formula, symmetry, theory, result
La7Zr5Os3O28, R-3m, DFT-r2SCAN, enthalpy of formation -3.15 eV per atom
Hf4Os3Au, Im-3m, DFT-r2SCAN, volumetric mass density 17.43 g/cc; formation energy with respect to competing phases 109 meV atom⁻¹; cohesive energy of the solid 7.27 eV per atom; total density of states (TDOS) at EF 0.43 per eV per atom